1. ordered Cd0.5Mg0.5Se (space group P3m1): DFT-PBEsol computed band gap Eg 1.2 eV
2. RhGe4 (space group P3121): BEEF-vdW computed band gap Eg 0.0 eV [measured: band gap 0 eV (hexagonal, a metal, no gap)]
3. GeAs4S7 (space group P-3m1), in the GeSb4S7 lattice: r²SCANh computed band gap Eg 0.6 eV
4. carbon dioxide (CO2) (space group Pnma), initial structure: Pnma: HSE06+D3 computed band gap Eg 8.4 eV
5. IrFeZn6 (space group Pmm2): optB86b-vdW (remark: not the ground state) computed band gap Eg 0.0 eV
6. C3H5N3O8 (space group Cmc21), -1.5% biaxial strain in the (001) plane: r²SCAN+D3(BJ) computed band gap Eg 4.1 eV
7. barium nickel niobate (Ba3NiNb2O9) (space group P-3m1), uniaxially strained by -0.75% along [11-20]: DFT-HSE06 computed band gap Eg 4.2 eV
8. MgZrCoIn (space group P4/nmm): DFT-HSE06 computed band gap Eg 0.0 eV
9. Ba2MgSb2 (space group P-3m1): DFT-r2SCAN computed band gap Eg 0.0 eV
10. Ga5AlP2Sb4 (space group C2), -1.6% biaxial strain in the (001) plane: DFT-PBEsol computed band gap Eg 0.5 eV
11. C13H17F2N5O2Pt (space group P-1): HSE06+D3(BJ) computed band gap Eg 2.6 eV
12. disilver selenide (Ag2Se) (space group Pn-3m): rSCAN computed band gap Eg 1.7 eV [measured: Ag2Se (P212121): band gap 0.08 eV (293 K)]
13. Pb2B2SiO7 (space group P-421m): DFT-PBEsol computed band gap Eg 3.0 eV
14. Cu2Bi2O7 (space group C2/m): DFT-HSE06 computed band gap Eg 0.0 eV
15. SrPbGe2O6 (space group Fm-3m), uniaxially strained by +1.5% along [111]: DFT-HSE06 computed band gap Eg 1.1 eV
16. CsRbBr2F4 (space group R-3m): DFT (LDA) (remark: doubtful: it relaxed to a cell whose proportions differ from the given one's by over 8%) computed band gap Eg 2.6 eV